Computed values

In experiments on unstrained GaN (2H, P63mc), the band gap is 3.39 eV (300 K). hexagonal gallium nitride (-2% uniaxial deformation along [0001]) was studied in PBE+rVV10L, where its theoretical band gap equals 1.79 eV.
KCuP (space group P63/mmc) was studied in PBEsol, where its theoretical band gap equals 0.00 eV.
Within LDA, Cd2BeSe3 (space group I-4m2, No. 119) is found to have a theoretical band gap of 1.01 eV.
In the lab, unstrained PbSe (cubic, Fm-3m) shows a band gap of 0.27 eV (300 K). rock-salt lead selenide (+4.5% uniaxial deformation along [001]) was studied in GW (G₀W₀@PBEsol), where its theoretical band gap equals 0.65 eV.